Simulation summary

- CdO5PTl in C2/c, no. 15: r²SCAN effective mass of electrons along the crystallographic c axis 0.33 mₑ, electron effective mass m_e* along the b direction 0.33 mₑ, electron effective mass perpendicular to the bc plane 0.42 mₑ
- alpha-hafnium nitride bromide: r2SCAN+rVV10 electron effective mass m_e* along the b direction 0.32 mₑ, electron effective mass m_e* along the a direction 0.39 mₑ